DFT results

At the r2SCAN+rVV10 level, a slab model of the tetragonal HfO₂ (100) surface (P42/nmc, free-standing, 8 cation layers) (1 oxygen per 37 Å² of each face exchanged for 2 chlorine apiece, indices for lattice parameters 3.6, 3.6 and 5.2 Å) (remark: not checked against measurements; it may have no barrier to the lower form; rough, as the bare film leaves this phase; only metastable) shows an E_sub per substitution of 2 Cl for one O on the pristine slab, using HCl and producing H₂O (negative when energetically favoured) of -2.083 eV.
At the r2SCAN on r2SCAN+rVV10 geometries level, a slab model of the orthorhombic Pca21 ZrO₂ (001) surface (free-standing, 4 cation layers) (c-axis polarization, per 27 Å² cell: 1 extra OH⁻ on the positive side, 1 extra H⁺ on the negative side) (remark: not checked against measurements; rough, as the bare film leaves this phase) shows an E(products) − E(reactants) per pair of charges put on the faces when the bare slab takes up H₂O of -0.774 eV.
At the r2SCAN on r2SCAN+rVV10 geometries level, a free-standing (001) film of 6 cation layers cut from polar orthorhombic (Pca21) Hf0.5Zr0.5O2 (polar axis c, Hf and Zr in alternate planes, with 2 × (O replaced by 2 F) on each face per 26 Å² cell, faces named by its polarization as cut) (remark: not checked against measurements; the film left that phase as it relaxed, and what it became depends on the search; rough, as the bare film leaves this phase) shows an E_sub per substitution of 2 F for one O on the pristine slab, using HF and producing H₂O (negative when energetically favoured) of -2.641 eV.